{"formula": "hydroxylated β-Ga2O3(010), with 5.8 terminal OH and 5.8 bridging OH per nm²", "case": "Cl atom (in Cl3Zr; bonded to Zr; one of 2 alike) of the adsorbed product of the step O-H* + ZrCl4 → O-ZrCl3* + HCl, coverage 0.73 per nm²", "xc": "HSE06 ΔSCF on r2SCAN+rVV10 geometries", "remark": "its lab check passed, but had no case like this; the product may have lower forms", "binding energy Eb of the chlorine 2p3/2 level with respect to the vacuum level of the surface without adsorbates (calibrated to one measured line) [eV]": 203.32}
{"formula": "single interstitial Au atom in a-SiO₂", "case": "average of the lowest-energy sites of the cells", "xc": "PBEsol on r2SCAN geometries", "remark": "not checked against measurements; a learned potential made the glass; charge or spin leaves the guest in some cells; an electronic state is unsure; inside a band", "charge-state transition level (3+/2+) referenced to the VBM [eV]": -1.17}
{"formula": "Hhfac adsorbed on Al/Cu-terminated η2-CuAl(001) (axes b < c < a)", "case": "Hhfac: hexafluoroacetylacetone (enol)", "xc": "detailed balance with unit sticking on r2SCAN+rVV10//rev-vdW-DF2", "remark": "the same calculation in rev-vdW-DF2 missed its lab check on binding energies", "log10 k_des (s⁻¹) at 200 °C": -14.8, "log10 k_des (s⁻¹) at 300 °C": -8.9, "log10 k_des (s⁻¹) at 400 °C": -4.8}
{"formula": "(0001)-oriented beta-Si₃N₄ with 6.0 OH plus 6.0 NH per nm² of surface", "case": "one impact of a neutral 50 eV Ar atom, incident along the normal, on a line that passes 1.51 Å from H 1.1 Å above the top and 0.44 Å from H 0.5 Å above the top, slab at 0 K", "xc": "r2SCAN molecular dynamics", "remark": "one trajectory, not a mean", "maximum recoil energy of any N target atom [eV]": 16.86, "maximum recoil energy of any H target atom [eV]": 4.56, "maximum recoil energy of any O target atom [eV]": 1.17}
{"formula": "wurtzite GaN", "case": "complex of cadmium at the gallium position and a gallium vacancy defect, N↑ − N↓ equivalent to 2 μB at q = +2 and 1 μB at q = +1", "xc": "DD-r2SCAN", "remark": "the same atoms are lower as another defect; such values missed their lab check", "PL band width W(0 K) for electron capture by the +2 state [eV]": 0.39}
{"formula": "gas-phase oxidative-addition pathway from Ru(CH₂CHCH₂)₂ + CH₄ to RuH(CH₂CHCH₂)₂(CH₃)", "xc": "CCSD(T)//ωB97X-D3(BJ)", "remark": "the same calculation in ωB97M-V missed its lab check on transition metals' reaction enthalpies; a species has a lower, rearranged form", "enthalpy of reaction at 298 K [kJ/mol]": -15.4}
{"formula": "gaseous Nb(OEt)4", "case": "name: tetraethoxoniobium", "xc": "G0W0@ωB97X-D3(BJ)//ωB97X-D3(BJ)", "remark": "not checked against measurements", "ionization energy of occupied level 7, counted from the highest, degenerate levels grouped [eV]": 11.1, "ionization energy of occupied level 8, counted from the highest, degenerate levels grouped [eV]": 11.4, "ionization energy of occupied level 9, counted from the highest, degenerate levels grouped [eV]": 13.2, "ionization energy of occupied level 10, counted from the highest, degenerate levels grouped [eV]": 13.4, "ionization energy of occupied level 11, counted from the highest, degenerate levels grouped [eV]": 13.6, "ionization energy of occupied level 12, counted from the highest, degenerate levels grouped [eV]": 14.2}
{"formula": "SiCl₄* scission to SiCl₃* + Cl* over Ni-terminated δ-phase Ni₂Si (100) (lattice axes b < a < c) carrying 5.7 preadsorbed CO per nm²", "case": "cell cross-section 1.05 nm^2", "xc": "harmonic transition-state theory on rev-vdW-DF2", "remark": "this method missed its lab check on clean surfaces' barriers; the layer rearranges into a higher form than its reference, and a lower one may exist; may be too fast, as any rise to the separated fragments isn't counted", "log10 of the forward rate constant in s⁻¹ at 200 °C": 5.0, "log10 of the forward rate constant in s⁻¹ at 300 °C": 6.2, "log10 of the forward rate constant in s⁻¹ at 400 °C": 7.0}